Sr2Cu2Zn (Immm), (100) surface, 8.5 Å film / DFT (PBEsol) / vacuum work function: 2.7 eV
ZrCd (110) surface (P4/nmm, tetragonal), 6.5 Å thick layer / HISS / vacuum work function: 3.7 eV
IrAg2Zn8 (010) surface (Immm, orthorhombic), 10.1 Å thick layer / r2SCAN meta-GGA / vacuum work function: 4.4 eV
Pt3Au2 (0001) surface (R-3m, rhombohedral), 11.6 Å thick layer / DFT (PBEsol) / vacuum work function: 6.0 eV
Ni8In (110) surface (I4/mmm, tetragonal), 10.7 Å thick layer / DFT-LDA / vacuum work function: 4.9 eV
YPd2Si (10-10) surface (P63/mmc, hexagonal), 11.0 Å thick layer / HISS / vacuum work function: 3.4 eV
Y7Pd2S2 (Imm2), (010) surface, 7.4 Å film / HISS / vacuum work function: 3.5 eV
Sc5GeS4 (110) surface (I4/m, tetragonal), 11.7 Å thick layer / WC / vacuum work function: 2.8 eV
AuBi (001) surface (Fddd, orthorhombic), 11.6 Å thick layer / DFT (PBEsol) / vacuum work function: 4.5 eV
Sc4Pd5Ag (110) surface (P4/mmm, tetragonal), 9.3 Å thick layer / MS0 / vacuum work function: 3.8 eV
LaYAu4, (101) thin film, about 10 Å thick, with copper in place of the outermost gold / HSE06 hybrid DFT / vacuum work function: 3.5 eV
Pt2CuGa (I4/mmm), (100) surface, 7.9 Å film / MS-PBEl / vacuum work function: 4.9 eV
MnS2, Fe at the Mn position (FeMn) in a sheet, Fe doping level: 14.3% / DFT-LDA / vacuum work function: 5.7 eV
V3Rh7, (100) film, about 13 Å thick ({110} on the underlying cubic axes) / DFT (PBEsol) / vacuum work function: 4.3 eV
ZrPtIn (110) surface (F-43m, cubic), 9.0 Å thick layer / r2SCAN meta-GGA / vacuum work function: 3.9 eV
RhSnTe (010) surface (P21/c, monoclinic), 9.9 Å thick layer / r2SCAN+rVV10 / vacuum work function: 4.8 eV
ScAu2Zn2Ga (11-20) surface (P-3m1, trigonal), 6.7 Å thick layer / r2SCAN meta-GGA / vacuum work function: 4.4 eV
VMo (110) surface (Fd-3m, cubic), 8.6 Å thick layer / v2-sregTM / vacuum work function: 4.7 eV
Sc3BiTe2 (110) surface (I4/mmm, tetragonal), 5.8 Å thick layer / r2SCAN+D3(BJ)-ATM / vacuum work function: 3.7 eV
YFePdSi2 (100) surface (I-4m2, tetragonal), 5.9 Å thick layer / HISS (remark: doubtful) / vacuum work function: 4.1 eV
Bi5Se8 (001) surface (F-43m, cubic), 11.9 Å thick layer / HSE06 hybrid DFT / vacuum work function: 5.4 eV
AgBrCl, neutral Br-on-Cl antisite in a sheet, 36-atom cell / r2SCAN+D3(BJ)-ATM (remark: doubtful) / vacuum work function: 6.5 eV
Mg3RuRh2Sn3 (P-62m), (10-10) surface, 6.5 Å film / r2SCAN meta-GGA / vacuum work function: 4.2 eV
SrLaAu3 (001) surface (Cmcm, orthorhombic), 4.6 Å thick layer / DFT (PBEsol) / vacuum work function: 3.5 eV